SiFCH3(a) → SiCH3(a) + F(a) on the Si-terminated (10-12) face of NbSi2 was studied in harmonic transition-state theory on rev-vdW-DF2 (remark: this method missed its lab check on barriers; the surface itself rearranges), where its log10 k_fwd (s⁻¹) at 200 °C equals 9.4, its log10 k_fwd (s⁻¹) at 300 °C equals 10.0, its log10 k_fwd (s⁻¹) at 400 °C equals 10.4 and its common logarithm of the rate constant of the back reaction in s⁻¹ per site, at 300 °C and unit coverages equals 6.5.

AlF2(a) → AlF(a) + F(a) on the Al-terminated (100) face of RuAl was studied in harmonic transition-state theory on RPBE//rev-vdW-DF2, where its log10 k_fwd (s⁻¹) at 200 °C equals 7.5, its log10 k_fwd (s⁻¹) at 300 °C equals 8.5, its log10 k_fwd (s⁻¹) at 400 °C equals 9.1 and its common logarithm of the rate constant of the back reaction in s⁻¹ per site, at 300 °C and unit coverages equals 10.1.

Within harmonic transition-state theory on rev-vdW-DF2, the dissociation of adsorbed CH3C(C)CH into adsorbed CH3C(C)C and H on Ru(10-15) (remark: this method missed its lab check on barriers) is found to have a log10 k_fwd (s⁻¹) at 200 °C of 1.4, a log10 k_fwd (s⁻¹) at 300 °C of 3.5, a log10 k_fwd (s⁻¹) at 400 °C of 5.0 and a common logarithm of the rate constant of the back reaction in s⁻¹ per site, at 300 °C and unit coverages of 5.1.

H* + Ta(CH3)2* → CH4* + Ta(CH3)* on Si-terminated TaSi2(10-12) was studied in harmonic transition-state theory on RPBE//rev-vdW-DF2, where its log10 of the forward rate constant in site⁻¹ s⁻¹ at 200 °C and unit coverages equals 5.8, its log10 of the forward rate constant in site⁻¹ s⁻¹ at 300 °C and unit coverages equals 7.1, its log10 of the forward rate constant in site⁻¹ s⁻¹ at 400 °C and unit coverages equals 8.0 and its common logarithm of the rate constant of the back reaction in s⁻¹ per site, at 300 °C and unit coverages equals -1.9.

Within harmonic transition-state theory on r2SCAN+rVV10//rev-vdW-DF2, the reaction SiCl3OH* → SiCl2OH* + Cl* on Si-terminated tetragonal MoSi2(112) (remark: the same calculation in rev-vdW-DF2 missed its lab check on barriers) is found to have a log10 k_fwd (s⁻¹) at 200 °C of 4.4, a log10 k_fwd (s⁻¹) at 300 °C of 5.7, a log10 k_fwd (s⁻¹) at 400 °C of 6.6, a common logarithm of the rate constant of the back reaction in s⁻¹ per site, at 300 °C and unit coverages of -4.9 and a log10 of the reaction probability per gas-surface collision at 300 °C of -6.4.

Within harmonic transition-state theory on r2SCAN+rVV10//rev-vdW-DF2, SiH2Br_ad → SiHBr_ad + H_ad on TiSi2(021) (C49 phase, Si termination, axes b > c > a) (remark: the same calculation in rev-vdW-DF2 missed its lab check on barriers; the barrier may be too low, as DFT didn't follow the whole path) is found to have a log10 k_fwd (s⁻¹) at 200 °C of 7.3, a log10 k_fwd (s⁻¹) at 300 °C of 8.4, a log10 k_fwd (s⁻¹) at 400 °C of 9.1 and a common logarithm of the rate constant of the back reaction in s⁻¹ per site, at 300 °C and unit coverages of 5.4.

the reaction Zn(C2H5)2F* + MoF5* → Mo(C2H5)F5* + Zn(C2H5)F* on Mo(110) was studied in harmonic transition-state theory on rev-vdW-DF2 (remark: this method missed its lab check on barriers; a bond is so stretched that an adsorbate may be little more than its pieces; the barrier may be far too high, as the path may not begin at the reactant's lowest pose; only an estimate, as no saddle converged; a reactant or product has no intact minimum), where its log10 of the forward rate constant in site⁻¹ s⁻¹ at 200 °C and unit coverages equals 2.6, its log10 of the forward rate constant in site⁻¹ s⁻¹ at 300 °C and unit coverages equals 4.3 and its log10 of the forward rate constant in site⁻¹ s⁻¹ at 400 °C and unit coverages equals 5.5.

the splitting of surface-bound NH into hydrogen and nitrogen adatoms on the (111) face of rhodium already carrying 6.0 NH per square nanometer (slab cell with a surface area of 1.01 nm²) was studied in harmonic transition-state theory on r2SCAN+rVV10//rev-vdW-DF2 (remark: the same calculation in rev-vdW-DF2 missed its lab check on clean surfaces' barriers; the layer rearranges into a higher form than its reference, and a lower one may exist; the slab's lower magnetic state isn't used), where its log10 k_fwd (s⁻¹) at 200 °C equals 2.1, its log10 k_fwd (s⁻¹) at 300 °C equals 4.1, its log10 k_fwd (s⁻¹) at 400 °C equals 5.5 and its common logarithm of the rate constant of the back reaction in s⁻¹ per site, at 300 °C and unit coverages equals 3.1.

Within harmonic transition-state theory on RPBE//rev-vdW-DF2, W–F bond scission of WF* to W* + F* over the Si termination of tetragonal WSi2(112) is found to have a log10 k_fwd (s⁻¹) at 200 °C of 0.1, a log10 k_fwd (s⁻¹) at 300 °C of 2.3, a log10 k_fwd (s⁻¹) at 400 °C of 3.8 and a common logarithm of the rate constant of the back reaction in s⁻¹ per site, at 300 °C and unit coverages of 7.5.

the elementary step *SiCl2N(C(CH3)(NCH3))(CH3) → *SiClN(C(CH3)(NCH3))(CH3) + *Cl over IrSi(011) (Si-terminated, cell with b < a < c) was studied in harmonic transition-state theory on rev-vdW-DF2 (remark: this method missed its lab check on barriers), where its log10 k_fwd (s⁻¹) at 200 °C equals 12.1, its log10 k_fwd (s⁻¹) at 300 °C equals 12.1, its log10 k_fwd (s⁻¹) at 400 °C equals 12.2 and its common logarithm of the rate constant of the back reaction in s⁻¹ per site, at 300 °C and unit coverages equals 5.6.

Within harmonic transition-state theory on RPBE//rev-vdW-DF2, the reaction Cu(dmap)2* → Cu(CH3N(CH3)CH2C(CH3)O)(dmap)* + H* on Cu(111) (dmap: 1-dimethylamino-2-propoxide) is found to have a log10 k_fwd (s⁻¹) at 200 °C of 4.8, a log10 k_fwd (s⁻¹) at 300 °C of 6.4, a log10 k_fwd (s⁻¹) at 400 °C of 7.4, a common logarithm of the rate constant of the back reaction in s⁻¹ per site, at 300 °C and unit coverages of 3.4 and a log10 of the reaction probability per gas-surface collision at 300 °C of -12.3.

AlBrI2(a) → AlBrI(a) + I(a) on the Al-terminated (110) face of Al3Ti was studied in harmonic transition-state theory on optB88-vdW//rev-vdW-DF2 (remark: the same calculation in rev-vdW-DF2 missed its lab check on barriers), where its log10 k_fwd (s⁻¹) at 200 °C equals 12.1, its log10 k_fwd (s⁻¹) at 300 °C equals 12.1, its log10 k_fwd (s⁻¹) at 400 °C equals 12.2, its common logarithm of the rate constant of the back reaction in s⁻¹ per site, at 300 °C and unit coverages equals 11.8 and its log10 of the reaction probability per gas-surface collision at 300 °C equals 0.0.

the surface reaction CH(ads) + O(ads) → OH(ads) + C(ads) on Ni(111) was studied in harmonic transition-state theory on rev-vdW-DF2 (remark: this method missed its lab check on barriers), where its log10 of the forward rate constant in site⁻¹ s⁻¹ at 200 °C and unit coverages equals -4.7, its log10 of the forward rate constant in site⁻¹ s⁻¹ at 300 °C and unit coverages equals -1.6, its log10 of the forward rate constant in site⁻¹ s⁻¹ at 400 °C and unit coverages equals 0.7 and its common logarithm of the rate constant of the back reaction in s⁻¹ per site, at 300 °C and unit coverages equals 4.0.

Within harmonic transition-state theory on rev-vdW-DF2, the reaction Al(CH3CH(CH3)O)(N(CH3)2)2* → Al(CH3CH(CH3)O)(N(CH3)2)* + N(CH3)2* on Al-terminated γ-TiAl(110) (remark: this method missed its lab check on barriers) is found to have a log10 k_fwd (s⁻¹) at 200 °C of 7.3, a log10 k_fwd (s⁻¹) at 300 °C of 8.5, a log10 k_fwd (s⁻¹) at 400 °C of 9.4, a common logarithm of the rate constant of the back reaction in s⁻¹ per site, at 300 °C and unit coverages of 8.3 and a log10 of the reaction probability per gas-surface collision at 300 °C of 0.0.

the HfSi(210) surface reaction HN(CH3)2* → N(CH3)2* + H* (Si-terminated slab, cell edges b < c < a) was studied in harmonic transition-state theory on rev-vdW-DF2 (remark: this method missed its lab check on barriers), where its log10 k_fwd (s⁻¹) at 200 °C equals 4.0, its log10 k_fwd (s⁻¹) at 300 °C equals 5.6, its log10 k_fwd (s⁻¹) at 400 °C equals 6.8, its common logarithm of the rate constant of the back reaction in s⁻¹ per site, at 300 °C and unit coverages equals 7.1 and its log10 of the reaction probability per gas-surface collision at 300 °C equals 0.0.

Within harmonic transition-state theory on optB88-vdW//rev-vdW-DF2, H2* dissociation into 2 H* on the Hf/N-terminated HfN(100) surface (remark: the same calculation in rev-vdW-DF2 missed its lab check on barriers; the program warned about an electronic state) is found to have a log10 k_fwd (s⁻¹) at 200 °C of 6.9, a log10 k_fwd (s⁻¹) at 300 °C of 7.7, a log10 k_fwd (s⁻¹) at 400 °C of 8.2, a common logarithm of the rate constant of the back reaction in s⁻¹ per site, at 300 °C and unit coverages of 1.8 and a log10 of the reaction probability per gas-surface collision at 300 °C of -4.8.

the reaction Ru(CH2C(CH)CH2)(CO)3* → Ru(CO)3* + CH2C(CH)CH2* on Ru/Si-terminated CsCl-type RuSi(110) was studied in harmonic transition-state theory on optB88-vdW//rev-vdW-DF2 (remark: the same calculation in rev-vdW-DF2 missed its lab check on barriers), where its log10 k_fwd (s⁻¹) at 200 °C equals 2.8, its log10 k_fwd (s⁻¹) at 300 °C equals 4.5, its log10 k_fwd (s⁻¹) at 400 °C equals 5.8 and its common logarithm of the rate constant of the back reaction in s⁻¹ per site, at 300 °C and unit coverages equals 4.3.

Within harmonic transition-state theory on rev-vdW-DF2, Br–H bond scission of HBr* to Br* + H* over the Al termination of Al3Ta(110) (remark: this method missed its lab check on barriers) is found to have a log10 k_fwd (s⁻¹) at 200 °C of 12.4, a log10 k_fwd (s⁻¹) at 300 °C of 12.4, a log10 k_fwd (s⁻¹) at 400 °C of 12.4 and a log10 of the reaction probability per gas-surface collision at 300 °C of 0.0.

the reaction SiCH3* → CH3* + Si* on Si-terminated TiSi(210) (axes b < c < a) was studied in harmonic transition-state theory on rev-vdW-DF2 (remark: this method missed its lab check on barriers), where its log10 k_fwd (s⁻¹) at 200 °C equals 3.7, its log10 k_fwd (s⁻¹) at 300 °C equals 5.5, its log10 k_fwd (s⁻¹) at 400 °C equals 6.7 and its common logarithm of the rate constant of the back reaction in s⁻¹ per site, at 300 °C and unit coverages equals 7.7.

Within harmonic transition-state theory on rev-vdW-DF2, the elementary step SiHCl* → SiH* + Cl* at the Ni/Si-terminated (111) surface of NiSi (remark: this method missed its lab check on barriers) is found to have a log10 k_fwd (s⁻¹) at 200 °C of 9.5, a log10 k_fwd (s⁻¹) at 300 °C of 10.0, a log10 k_fwd (s⁻¹) at 400 °C of 10.3 and a common logarithm of the rate constant of the back reaction in s⁻¹ per site, at 300 °C and unit coverages of 2.0.

Within harmonic transition-state theory on RPBE//rev-vdW-DF2, the splitting of Al(C2H5)3* into Al(C2H5)2* and C2H5* on the aluminum-terminated (001) face of theta-CuAl2 after preadsorption of 21.9 copper atoms per square nanometer (slab cell with a surface area of 1.46 nm²) (remark: the surface itself rearranges; the layer rearranges into a lower form than its reference; an adsorbed state may be short-lived; the layer has a lower arrangement that the search missed; counts from the reactant's rearranged layer; the layer is metastable; may be too fast, as any rise to the separated fragments isn't counted) is found to have a log10 k_fwd (s⁻¹) at 200 °C of 10.5, a log10 k_fwd (s⁻¹) at 300 °C of 11.0 and a log10 k_fwd (s⁻¹) at 400 °C of 11.4.

Al(C2H5)2Cl(a) → Al(C2H5)Cl(a) + C2H5(a), NiAl(110), Al/Ni termination was studied in harmonic transition-state theory on optB88-vdW//rev-vdW-DF2 (remark: the same calculation in rev-vdW-DF2 missed its lab check on barriers), where its log10 k_fwd (s⁻¹) at 200 °C equals 9.3, its log10 k_fwd (s⁻¹) at 300 °C equals 9.8, its log10 k_fwd (s⁻¹) at 400 °C equals 10.2, its common logarithm of the rate constant of the back reaction in s⁻¹ per site, at 300 °C and unit coverages equals 10.4 and its log10 of the reaction probability per gas-surface collision at 300 °C equals 0.0.

the dissociation of adsorbed CH2CH(O)CHC into adsorbed CHCH(O)CHC and H on Ir(111) was studied in harmonic transition-state theory on r2SCAN+rVV10//rev-vdW-DF2 (remark: the same calculation in rev-vdW-DF2 missed its lab check on barriers), where its log10 k_fwd (s⁻¹) at 200 °C equals 6.9, its log10 k_fwd (s⁻¹) at 300 °C equals 8.0, its log10 k_fwd (s⁻¹) at 400 °C equals 8.8 and its common logarithm of the rate constant of the back reaction in s⁻¹ per site, at 300 °C and unit coverages equals 9.6.

Within harmonic transition-state theory on optB88-vdW//rev-vdW-DF2, the dissociation of SiClOCH(CH2N(CH3)2)(CH3)* into dmap* and SiCl* on the Si-terminated NiSi2(111) surface (dmap: 1-dimethylamino-2-propoxide) (remark: the same calculation in rev-vdW-DF2 missed its lab check on barriers) is found to have a log10 k_fwd (s⁻¹) at 200 °C of 11.1, a log10 k_fwd (s⁻¹) at 300 °C of 11.4, a log10 k_fwd (s⁻¹) at 400 °C of 11.6 and a common logarithm of the rate constant of the back reaction in s⁻¹ per site, at 300 °C and unit coverages of 8.6.

the reaction CH3CH2CH3* → CH3CH2CH2* + H* on Al/Sc-terminated Al3Sc(111) was studied in harmonic transition-state theory on optB88-vdW//rev-vdW-DF2 (remark: the same calculation in rev-vdW-DF2 missed its lab check on barriers), where its log10 k_fwd (s⁻¹) at 200 °C equals -0.6, its log10 k_fwd (s⁻¹) at 300 °C equals 1.6, its log10 k_fwd (s⁻¹) at 400 °C equals 3.2, its common logarithm of the rate constant of the back reaction in s⁻¹ per site, at 300 °C and unit coverages equals 3.0 and its log10 of the reaction probability per gas-surface collision at 300 °C equals -10.0.

Within harmonic transition-state theory on RPBE//rev-vdW-DF2, the decomposition CH2NH* → CH2N* + H* over MnP-structured RhSi (011), Si termination, axes b < a < c is found to have a log10 k_fwd (s⁻¹) at 200 °C of 6.6, a log10 k_fwd (s⁻¹) at 300 °C of 8.0, a log10 k_fwd (s⁻¹) at 400 °C of 9.0, a common logarithm of the rate constant of the back reaction in s⁻¹ per site, at 300 °C and unit coverages of 6.4 and a log10 of the reaction probability per gas-surface collision at 300 °C of -3.5.

scission of surface-bound WO(C2H5)Cl3 into surface-bound WOCl3 and C2H5 on W(110) was studied in harmonic transition-state theory on optB88-vdW//rev-vdW-DF2 (remark: the same calculation in rev-vdW-DF2 missed its lab check on barriers; a lower path, on which other bonds change too, may exist; only an estimate, as no saddle converged), where its log10 k_fwd (s⁻¹) at 200 °C equals 1.3, its log10 k_fwd (s⁻¹) at 300 °C equals 3.3, its log10 k_fwd (s⁻¹) at 400 °C equals 4.6 and its common logarithm of the rate constant of the back reaction in s⁻¹ per site, at 300 °C and unit coverages equals -4.5.

Within harmonic transition-state theory on optB88-vdW//rev-vdW-DF2, the reaction SiH2N(C(CH3)(NCH(CH3)2))(CH(CH3)2)* → SiHN(C(CH3)(NCH(CH3)2))(CH(CH3)2)* + H* on Co(0001) (remark: the same calculation in rev-vdW-DF2 missed its lab check on barriers; the barrier may be far too high, as the path may not begin at the reactant's lowest pose) is found to have a log10 k_fwd (s⁻¹) at 200 °C of 5.0, a log10 k_fwd (s⁻¹) at 300 °C of 6.3, a log10 k_fwd (s⁻¹) at 400 °C of 7.3 and a common logarithm of the rate constant of the back reaction in s⁻¹ per site, at 300 °C and unit coverages of 4.9.

Ti(CH3)(NH3)Cl3(a) → Ti(CH3)Cl3(a) + NH3(a), TiN(100), N/Ti termination was studied in harmonic transition-state theory on rev-vdW-DF2 (remark: this method missed its lab check on barriers; only an estimate, as no saddle converged), where its log10 k_fwd (s⁻¹) at 200 °C equals 7.3, its log10 k_fwd (s⁻¹) at 300 °C equals 8.6 and its log10 k_fwd (s⁻¹) at 400 °C equals 9.5.

Within harmonic transition-state theory on RPBE//rev-vdW-DF2, the reaction H2* → 2 H* on Si-terminated CoSi2(111) precovered with 2.0 Co(Cp) per nm² (slab cell with a surface area of 1.49 nm²) is found to have a log10 k_fwd (s⁻¹) at 200 °C of 0.3, a log10 k_fwd (s⁻¹) at 300 °C of 2.2, a log10 k_fwd (s⁻¹) at 400 °C of 3.5, a common logarithm of the rate constant of the back reaction in s⁻¹ per site, at 300 °C and unit coverages of 1.7 and a common logarithm of the reaction probability per surface collision from the gas phase at 300 °C, layer blocking not included of -11.5.

Within harmonic transition-state theory on RPBE//rev-vdW-DF2, the reaction MoO2N* → MoON* + O* on Mo/N-terminated β-Mo2N(001) is found to have a log10 k_fwd (s⁻¹) at 200 °C of -0.2, a log10 k_fwd (s⁻¹) at 300 °C of 2.2, a log10 k_fwd (s⁻¹) at 400 °C of 3.8 and a common logarithm of the rate constant of the back reaction in s⁻¹ per site, at 300 °C and unit coverages of 9.9.

the elementary step SiH3F* → SiH2F* + H* on the Si-terminated (011) surface of PtSi (axes b < a < c) was studied in harmonic transition-state theory on optB88-vdW//rev-vdW-DF2 (remark: the same calculation in rev-vdW-DF2 missed its lab check on barriers), where its log10 k_fwd (s⁻¹) at 200 °C equals 6.9, its log10 k_fwd (s⁻¹) at 300 °C equals 7.7, its log10 k_fwd (s⁻¹) at 400 °C equals 8.3, its common logarithm of the rate constant of the back reaction in s⁻¹ per site, at 300 °C and unit coverages equals -1.8 and its log10 of the reaction probability per gas-surface collision at 300 °C equals -4.5.